{"compound": "RuSi", "space_group": "Pm-3m", "system": "Ni migration by the interstitial mechanism", "method": "RPBE on r2SCAN geometries", "remark": "not checked against measurements", "migration barrier in all three dimensions [eV]": 0.34, "highest saddle-point energy along the Ni diffusion path relative to bulk Ni [eV]": 5.60}
{"compound": "gaseous AsH(NEtMe)2", "system": "name: bis(ethylmethylamino)arsine", "method": "G0W0@ωB97X-D3(BJ)//ωB97X-D3(BJ)", "binding energy of occupied level 13 counted down from the HOMO, degenerate levels counted once [eV]": 18.3, "binding energy of occupied level 14 counted down from the HOMO, degenerate levels counted once [eV]": 19.4}
{"compound": "amorphous InGaZnO_x (In/Ga/Zn molar ratio 2/1/2)", "system": "O atom (bonded to 1 In, 2 Ga and 1 Zn; 2.95 Å from the defect) at an O vacancy with one H 2.3 Å away (charge -1; as H on metal; the missing O was bonded to 2 In and 1 Zn; the metals nearest to the vacant site are In at 1.6 Å, In at 1.8 Å, Zn at 2.3 Å, Zn at 2.8 Å and Zn at 3.3 Å)", "method": "DFT (r2SCAN)", "remark": "such values missed their lab check; a learned potential made the glass; metals trap two of the electrons, and in HSE06 such forms are almost never as stable as charge +1", "C_Q(¹⁷O) [MHz]": -2.14, "asymmetry parameter η of the electric field gradient tensor": 0.75}
{"compound": "amorphous In-Ga-Zn oxide (In:Ga:Zn = 3:2:1)", "system": "Ga atom (bonded to 4 O; 3.28 Å from the defect) at an O vacancy (charge 0; the missing O was bonded to 4 In; nearest metals In at 1.7 Å, In at 2.1 Å, In at 2.1 Å, In at 2.3 Å and Ga at 3.3 Å)", "method": "DFT (r2SCAN)", "remark": "such values missed their lab check; a learned potential made the glass", "NQCC C_Q for Ga-71 [MHz]": -17.6, "asymmetry parameter η of the electric field gradient tensor": 0.71}
{"compound": "EtCpH-forming step cyclo[C(CH2CH3)CH2CH2CHCH]* → EtCpH* + H* on Ir (100)", "system": "EtCpH: 1-ethylcyclopentadiene", "method": "RPBE//rev-vdW-DF2", "remark": "not checked against measurements", "energy change of the surface reaction, each species adsorbed on its own [eV]": -0.73}
{"compound": "[Rh(NH3)5(H2O)]3+ in water", "system": "octahedral structure, 2S + 1 = 1", "method": "B3LYP-D4/C-PCM with no outer waters", "harmonic wavenumber of the highest-frequency mode [1/cm]": 3792}
{"compound": "monoclinic HfO2 with a fluorinated (001) face carrying bridging fluorine at an areal density of 7.6 nm⁻²", "system": "surface Hf atom (bonded to 4 O and 2 F, and to O of the adsorbate; 1.0 Å below the adsorbate-free surface's top heavy atom) beside intact adsorbed HCOOH, surface coverage 0.95 nm⁻²", "method": "PBEsol ΔSCF on r2SCAN+rVV10 geometries", "remark": "its lab check passed, but had no case like this; one of several forms of this termination; the surface is metastable, as it has a lower form; its calibration, in a metal, may not carry over; less sure for a transition metal in a compound", "Hf 4f7/2 BE (vs. E_vac of the adsorbate-free surface, one-point calibration to experiment) [eV]": 22.48}
{"compound": "reactant-side complex (gas-phase protolysis, Pt(OH)F5 + H2O → Pt(OH)2F4 + HF)", "system": "triplet spin state", "method": "ωB97M-V//ωB97X-D3(BJ)", "remark": "not checked against measurements; strong spin-orbit coupling is left out", "H − H(separated reactants) at 298 K [kJ mol⁻¹]": -64.4}
{"compound": "amorphous In-Zn oxide (In:Zn = 1:2)", "system": "O atom (bonded to 2 In and 2 Zn; 3.31 Å from the defect) at an O vacancy (charge +2; the missing O was bonded to 1 In and 3 Zn; nearest metals Zn at 1.6 Å, Zn at 2.2 Å, Zn at 2.2 Å, In at 3.2 Å and In at 3.3 Å)", "method": "DFT (r2SCAN)", "remark": "not checked against measurements; a learned potential made the glass; includes a lasting rearrangement of the glass; without the cell's charged background, about 0.2 eV higher per unit of positive charge; with the core hole its sign may differ", "O 1s BE shift (initial state only) vs. mean O BE of the defect-free film [eV]": 0.05, "defect-induced initial-state shift in the O 1s binding energy of the same atom [eV]": 0.14}
{"compound": "single Bi atom adsorbed on Zn(0001)", "method": "r2SCAN+rVV10", "closest Zn separation at the energetically most favourable adsorption site [Å]": 2.71, "adsorption height at the most stable site, measured from the clean surface's topmost atom [Å]": 2.21, "net atomic charge from Bader analysis at the most stable site [e]": -0.16, "magnitude of the adatom's Hirshfeld magnetic moment (spin only) at the lowest-energy site [μ_B]": 0.00}
{"compound": "yttrium aluminum garnet (Al5Y3O12)", "system": "Pb replacing Al, lattice site of multiplicity 16 and Wyckoff letter a, bonded to 6 O, bond lengths averaging 1.92 Å", "method": "r2SCAN with HSE06 band edges", "remark": "this method missed its lab check", "highest thermodynamically stable charge state [e]": 1, "lowest stable charge state q [e]": -1}
{"compound": "wurtzite AlN", "space_group": "P63mc", "system": "Zr on Al's site next to a vacancy of Al, charge +1, spin 3/2, about Cs symmetry, nucleus: Al with 4 N at 1.85 to 1.89 Å, 3.83 Å from the atom with the most spin, mean of 2 alike", "method": "r2SCAN on HSE06 geometries", "remark": "the ground state is unsure; the isotropic part lacks core polarization", "isotropic hyperfine parameter a for ²⁷Al [MHz]": -8.79, "axial part b of the aluminum-27 hyperfine interaction (A∥ = A_iso + 2b) [MHz]": 0.42}
{"compound": "ZrHfO4", "space_group": "Pc", "system": "N replacing O next to N replacing O, polar orthorhombic phase, Hf and Zr in alternate (001) planes, charge +1, spin 1/2, on the O site with 1 Hf and 2 Zr at a mean 2.11 Å and the O site with 1 Hf and 2 Zr at a mean 2.11 Å, about C1 symmetry, nucleus: N with 1 N at 1.36 Å, 1 Zr at 2.06 Å and 1 Hf at 2.16 Å, part of the defect and with the most spin", "method": "r2SCAN on HSE06 geometries", "C_Q(¹⁴N) [MHz]": -4.38, "atomic spin population (Voronoi partitioning) [electrons]": 0.542}
{"compound": "GaAs", "space_group": "F-43m", "system": "Mn on Ga's site at the As core of the perfect 60° dislocation, Burgers vector 1/2⟨110⟩, line along ⟨110⟩, glide plane (111), core structure: glide set, with a 5/7 ring and a single period, one defect per 16.0 Å of line", "method": "HSE06 on r2SCAN geometries", "remark": "not checked against measurements; includes the potential of a charged line, which depends on the cell", "(+2/-1) transition level above the bulk valence band maximum for the defect at the dislocation core [eV]": 0.36}
{"compound": "a-InGaO (In:Ga = 1:2)", "system": "O atom (bonded to 3 In and 1 Ga at 1.99 to 2.16 Å), non-defective cell, melt-quench realization 6", "method": "HSE06 on r2SCAN geometries", "remark": "such values missed their lab check; a learned potential made the glass", "C_Q(¹⁷O) [MHz]": 2.79}
{"compound": "Cl loss from Al(CH3)2Cl* to give Al(CH3)2* and Cl* on the Al-terminated (110) facet of Al3Ta already carrying 17.2 Al adatoms per nm²", "system": "slab area 1.4 × 10⁻¹⁴ cm² per cell", "method": "rev-vdW-DF2", "r(Al···Cl) of the scissile bond in the transition structure [Å]": 3.00, "ν‡ (magnitude of the imaginary frequency, fixed slab) [1/cm]": 38, "q_Bader(ads) at the TS [e]": -0.64, "E_ZPE(TS) − E_ZPE(IS) [eV]": -0.01}